crystal & symmetry & case & functional & remark & result \\
\hline
α-cristobalite SiO$_{2}$(101) at a hydroxyl coverage of 4.9 nm⁻² (one OH per silanol Si) & - & reaction O-Si(SiCl3)Cl2* + tBuOH → O-Si(SiCl3)Cl(OtBu)* + HCl (co-reactant's ligand exchange; following O-H* + Si2Cl6 → O-Si(SiCl3)Cl2* + HCl; the grafted Si is bonded to one O of the surface; SiCl3 = trichlorosilyl), computational cell spanning 1.63 nm^2 & RPBE//r2SCAN+rVV10 & not checked against measurements & reactant adsorption energy (negative if bound) 0.05 eV; E(separated products) − E(separated reactants) 0.19 eV; pre-desorption reaction energy E$_{rxn}$ (vs. separated reactants) 0.07 eV; volatile by-product desorption energy 0.12 eV \\
GaN & - & Rh$_{i}$ center, charge +2, spin 1/2, about Cs symmetry, nucleus: Rh with 6 N at 2.15 to 2.41 Å and 6 Ga at 2.29 to 2.72 Å, part of the defect and with the most spin & DD-PBE0 on HSE06 geometries & - & atomic spin population (Voronoi partitioning) 0.651 electrons \\
monoclinic ZrO2 & P21/c & La on Zr's site, net spin 1 μB at charge 0 and 0 μB at charge -1 & HSE06 & the same atoms are lower as another defect & mass-weighted atomic displacement between the relaxed 0 and -1 charge states 2.94 amu^½ Å; ΔR$_{max}$ between charge states 0 and -1 0.27 Å \\
surface reaction H$_{2}$(ads) → 2 H(ads) on Rh(211) with 2.2 preadsorbed EtCp ligands per nm² & - & periodic surface cell of 1.78 square nanometres & harmonic transition-state theory on r2SCAN+rVV10//rev-vdW-DF2 & the same calculation in rev-vdW-DF2 missed its lab check on clean surfaces' barriers; it may split as it lands; the layer rearranges into a higher form than its reference, and a lower one may exist; the search may have missed a lower arrangement of the layer; the slab's lower magnetic state isn't used & base-10 logarithm of the forward reaction rate constant in s⁻¹ at 200 °C 12.9; base-10 logarithm of the forward reaction rate constant in s⁻¹ at 300 °C 12.6; base-10 logarithm of the forward reaction rate constant in s⁻¹ at 400 °C 12.5 \\
bare Mo(110) surface & - & band of the rock of CH3 bonded to C (mixed with the wag of CH2 bonded to C and three Mo; C-C stretch of CH3 bonded to C; the higher in wavenumber of 2 such; one mode per cell) at the reacting site before the step Et* → CH2=CH2* + H* (earlier: Et is adsorbed alone), slab model with a cell area of 1.1 nm² & rev-vdW-DF2 & not checked against measurements & out-of-plane IR intensity per cell 0.0 km/mol \\
an N vacancy near the interface of amorphous Al2O3 on amorphous Si3N4 & - & 1.8 Å into the amorphous Si3N4 from interface 2, at a site bonded to 3 Si & HSE06 & one site in one model; shallow levels aren't counted & stable charge state at the VBM of amorphous Si$_{3}$N$_{4}$ 3 e; stable charge q with the Fermi energy at the amorphous Si$_{3}$N$_{4}$ conduction-band edge -1 e \\
cubic AlSb & F-43m, No. 216 & coherent twin interface on the (111) plane, ortho-twin & HSE06 on r2SCAN geometries & not checked against measurements & planar fault energy 12.3 mJ/m² \\
Ta-substituted InGaZnO$_{4}$ (R3m, 11.1% of the Zn sublattice, 1.4×10²¹ cm⁻³) & - & host crystal with unmixed Ga and Zn layers at its undoped r2SCAN lattice constants, regularly spaced neutral dopants on sites with mirror symmetry only, without spin-orbit effects & HSE06 on r2SCAN geometries & this method missed its lab check; another form is close in energy, and other methods may prefer it & calculated ΔE$_{g}$ on doping (host-like band edges) -0.131 eV \\
loss of one O atom from adsorbed HCHO to the Ru(0001) surface, leaving CH$_{2}$* and O*, at an oxygen precoverage of 11.8 atoms per nm² & - & periodic surface cell of 1.02 square nanometres & rev-vdW-DF2 & the barrier may be too high, as the path starts above the reactants' lowest state; the layer rearranges into a higher form than its reference, and a lower one may exist & r(C···O) of the scissile bond in the transition structure 2.06 Å; abs(ν$_{imag}$) at the TS, rigid slab 381 1/cm; Bader charge on the adsorbate in the transition state (net) -0.63 e; ZPVE correction to the forward barrier height -0.07 eV \\
ZnO & - & N$_{O}$-Cu$_{Zn}$ associate, charge +3, spin 1/2, about Cs symmetry, nucleus: Zn with 3 O at 1.91 Å, 3.16 Å from the atom with the most spin, mean of 2 alike & HSE06 & may be spin-contaminated; the isotropic part lacks core polarization & ⁶⁷Zn isotropic hyperfine interaction A$_{iso}$ 3.73 MHz; ⁶⁷Zn anisotropic hyperfine constant b (A∥ = a + 2b) 1.45 MHz \\
bilayer of H-MoSTe (S-Mo-Te from the bottom) in AbA AbA stacking & - & sites labeled bottom to top, uppercase for anions and lowercase for cations & optB86b-vdW & not checked against measurements; rough, as the gap is nearly or fully closed; sensitive to the choice of valence shells & total energy relative to the AbA BcB configuration 88.23 meV per unit cell; spacing of the atomic planes bounding the van der Waals gap 3.829 Å \\
pristine tetragonal W$_{2}$N (001), isostructural with β-Mo$_{2}$N & - & ordered monolayer of the amine C6H7N (R-NH2 → RNH2*, R = phenyl), surface density 3.64 molecules per nm², 2 in each cell & r2SCAN+rVV10 on rev-vdW-DF2 geometries & not checked against measurements; the uncoated surface has a lower, rebuilt form; a ring has leant over, and binds through its carbons & average reaction energy per adsorbate (uncoated surface and gas as reference, negative = favourable) -2.35 eV \\
P21/c monoclinic phase of HfO$_{2}$ with Al dopants on 12.5% of cation sites and Mo co-dopants on 6.25% & - & zero pressure, one Hf$_{26}$Al$_{4}$Mo$_{2}$O$_{64}$ SQS & HSE06 on r2SCAN+rVV10 geometries & not checked against measurements & highest occupied state relative to that of the ferroelectric Pca2_1 phase (anion alignment) 0.09 eV; CBM relative to the polar Pca21 phase's CBM, anion-aligned 0.18 eV \\
initially clean a-HfO$_{2}$ carrying 10.0 HF per square nanometre & - & recoil ejection of H from the surface, hydrogen at a depth of 2.12 Å from the slab's highest atom, attached through 1 H–F bond, recoiling perpendicularly outward, 0 K, 1.19 nm² cell & HSE06 on r2SCAN geometries & not checked against measurements; a learned potential made the glass & energy to remove a neutral H atom to infinity without relaxation 6.44 eV \\
CuAu-I ordered In$_{0.5}$Ga$_{0.5}$As & - & Zn$_{Ga}$ center, ordered alloy, lowest-energy configuration for each charge state & r2SCAN & not checked against measurements & lowest principal value of the elastic dipole tensor for q = -1, E$_{F}$ = E$_{VBM}$ (positive = expansive) -1.3 eV; second-largest principal value of the elastic dipole tensor P$_{ij}$ at q = -1 with the Fermi level at the valence band edge (positive sign for expansion) -1.3 eV; highest principal component of the elastic dipole tensor, P$_{max}$ (charge state -1, Fermi level at the valence band maximum, positive for expansion of the host) 0.8 eV \\
hexagonal WSe$_{2}$ & P6$_{3}$/mmc, No. 194 & 2H, relaxed (pure) shear in the (10-10)[-12-10] system & rev-vdW-DF2 & - & τ$_{true}$ at shear strain γ = 1.4% 1.05 GPa; τ$_{true}$ at shear strain γ = 3.5% 2.60 GPa; τ$_{true}$ at shear strain γ = 7% 4.99 GPa; τ$_{true}$ at shear strain γ = 10.5% 6.96 GPa; τ$_{true}$ at shear strain γ = 14% 8.38 GPa; τ$_{true}$ at shear strain γ = 17.5% 9.14 GPa \\